First-principles data

CuGaSTe in R3m, (11-20) surface, 4.0 Å film / AM05 / theoretical direct band gap: 1.885 eV
ZrSn<sub>2</sub>S<sub>6</sub> in C2/m, no. 12, free-standing 2D crystal, 2 layers / r2SCAN+D3(BJ) / electron effective mass m*: 1.07 m₀
TaW in Pm-3m / DFT-PBE / atomic volume: 17.1 Å³ per atom
In<sub>2</sub>Ga<sub>3</sub>AlN<sub>6</sub> in Pm, no. 6, neutral V<sub>Ga</sub> defect (site 2 of 3), 24-atom cell, from the pure elements / DFT-PBE / formation enthalpy: 6.53 eV